Within SOGGA11, orthorhombic PtCoMg4Ba2 [Amm2, orthorhombic] (ordering with Amm2 symmetry, 44% of pairs unlike) (remark: doubtful: it includes the strain energy of another functional's geometry) is found to have an energy relative to the Amm2 order with 67% unlike pairs of -2.128 meV/atom.
Within BEEF-vdW, orthorhombic In2AlCu3Y3 [Amm2, orthorhombic] (ordering with Amm2 symmetry, 33% of pairs unlike) (remark: doubtful: it includes the strain energy of another functional's geometry) is found to have an energy relative to the Amm2 order with 67% unlike pairs of 3.007 meV/atom.